low-density amorphous structure of InGaZnO4 at 5.24 grams per cubic centimetre, O atom (bonded to 3 In; 3.80 Å from the defect) at an O vacancy holding one H (charge +1; as H on metal; the missing O was bonded to 2 In and 1 Zn; nearest metals In at 2.0 Å, In at 2.1 Å, Zn at 2.2 Å, Zn at 3.1 Å and Ga at 3.2 Å)
functional: r²SCAN
remark: not checked against measurements; a learned potential made the glass; without the cell's charged background, about 0.2 eV higher per unit of positive charge; with the core hole its sign may differ
O 1s binding energy shift in the initial-state approximation, relative to the O mean in the pristine film: -0.50 eV
defect-induced initial-state shift in the O 1s binding energy of the same atom: -0.18 eV